Calculations on AgCuIn2Te2Se2 (C2) with r2SCAN+rVV10 yield a total magnetic moment per atom of 0.00 μB/atom.
With r2SCAN, we obtain for Lu2NiAg (103) (P4/mmm) (no spin) a work function Φ of 3.32 eV.